Computed values

InMnV (I4mm, no. 107) | MACE-MPA-0 (machine-learned potential) | enthalpy of formation 0.0 eV atom⁻¹
AuScZnZr (P4mm, no. 99) | r2SCAN | resistivity–mean free path product in the basal plane 12.27 10⁻¹⁶ Ω m² | ρλ along the c-axis 15.81 10⁻¹⁶ Ω m²